First-principles data

AgLaY (I4mm)
functional: r2SCAN
colour CIELAB (L*): 81
colour CIELAB (a*): 1
colour CIELAB (b*): 4
colour CIELAB (C*): 4

Pt5AgGe (P4/mmm)
functional: r2SCAN
colour CIELAB (L*): 84
colour CIELAB (a*): 0.00
colour CIELAB (b*): 7
colour CIELAB (C*): 7

Ge2Ru2Sm (I4/mmm)
functional: r2SCAN
colour CIELAB (L*): 73
colour CIELAB (a*): 1
colour CIELAB (b*): 6
colour CIELAB (C*): 6

V2Co3Rh3 (Pmmm)
functional: r2SCAN
colour CIELAB (L*): 86
colour CIELAB (a*): -1
colour CIELAB (b*): 0.00
colour CIELAB (C*): 1

Au2NiZn3Zr3 (P-62m)
functional: r2SCAN
colour CIELAB (L*): 80
colour CIELAB (a*): -1
colour CIELAB (b*): 4
colour CIELAB (C*): 5

AlAu2Mg8 (Imm2)
functional: r2SCAN
colour CIELAB (L*): 89
colour CIELAB (a*): -2
colour CIELAB (b*): -1
colour CIELAB (C*): 2

Cu4Sc3Sn4 (Immm)
functional: r2SCAN
colour CIELAB (L*): 78
colour CIELAB (a*): 0.00
colour CIELAB (b*): 0.00
colour CIELAB (C*): 0.00

Nd6Pd13Zn4 (Im-3m)
functional: r2SCAN
colour CIELAB (L*): 76
colour CIELAB (a*): 5
colour CIELAB (b*): 0.00
colour CIELAB (C*): 5

GaMgRu (Amm2)
functional: r2SCAN
colour CIELAB (L*): 75
colour CIELAB (a*): -1
colour CIELAB (b*): 13
colour CIELAB (C*): 13

AgAl8Sc2 (P4/mmm)
functional: r2SCAN
colour CIELAB (L*): 81
colour CIELAB (a*): -3
colour CIELAB (b*): -3
colour CIELAB (C*): 4

ordered BaTa0.5Nb0.5O3 (Fm-3m)
functional: r2SCAN
colour CIELAB (L*): 40
colour CIELAB (a*): 42
colour CIELAB (b*): 22
colour CIELAB (C*): 48

Sb4TeY5 (I4/mmm)
functional: r2SCAN+rVV10
colour CIELAB (L*): 68
colour CIELAB (a*): 0.00
colour CIELAB (b*): 1
colour CIELAB (C*): 1